Calculated properties

1. polar orthorhombic (Pca21) HfO2 with Mg on 6.25% of the cation sites and Mo on 6.25% of the cation sites, stress-free, one quasi-random Hf28Mg2Mo2O64 cell: r2SCAN+rVV10 average Bader charge of Mg 1.77 e, average Bader charge of Hf 2.73 e, average Bader charge of Mo 2.85 e, average Bader charge of O -1.34 e